DFT results

[PBEsol] NiSnO3 (space group R3c), Fe substituting for Ni, 1 in 8 (remark: doubtful: the moment doesn't fit the electron count, so bands are partly filled on this k-mesh): net spin magnetisation per cell = 2.518 μ_B, maximum local spin moment = 3.388 μ_B
[WC] double perovskite strontium aluminum niobate, Cd_Nb center, site fraction 1/4 (remark: doubtful: the moment doesn't fit the electron count, so bands are partly filled on this k-mesh): net spin magnetisation per cell = 2.747 μ_B, maximum local spin moment = 0.247 μ_B
[rVV10] montroydite (mercuric oxide) (space group Pnma), Fe_Hg center, site fraction 1/16 (remark: doubtful: the moment doesn't fit the electron count, so bands are partly filled on this k-mesh): net spin magnetisation per cell = 4.857 μ_B, maximum local spin moment = 3.535 μ_B
[PBEsol] Rb2MgMnF6 (space group Fm-3m), v_F× center, supercell of 40 atoms: net spin magnetisation per cell = 19 μ_B, maximum local spin moment = 4.350 μ_B